First-principles data

Q: What does r2SCAN+U give for Cr(BF4)F [No. 15]?
A: The compression modulus is 13 GPa.